DFT results

| crystal | space group | theory | remark | total magnetic moment per atom [μ_B/atom] |
|---|---|---|---|---|
| BaAg₈ | Imm2 | r2SCAN meta-GGA | - | 0.00 |
| GeSiAs₂ | P6₃mc | r2SCAN+rVV10 | - | 0.00 |
| WSiC₂ | P6₃mc | r2SCAN meta-GGA | - | 0.00 |
| OsSiS | Pmn21 | r2SCAN+rVV10 | - | 0.00 |
| Be₂PN₃ | Cc | HSE06 hybrid DFT | - | 0.00 |
| spinel cadmium thioaluminate | - | HSE06 hybrid DFT | - | 0.00 |
| BaCdTe₂ | P3m1 | r2SCAN+rVV10 | - | 0.00 |
| MgPt2Be2 | P42/mnm | DFT (PBEsol) | - | 0.00 |
| Zr₆TaSbO₁₇ | Ima2 | r2SCAN meta-GGA | - | 0.00 |
| CaNi2F6 | P-31m | r2SCAN+U | the magnetic order is undecided | 0.44 |
| vanadium(V) oxide (V₂O₅) | C2 | r2SCAN+rVV10 | - | 0.00 |
| Sc₂ZrN₃ | Immm | r2SCAN meta-GGA | - | 0.00 |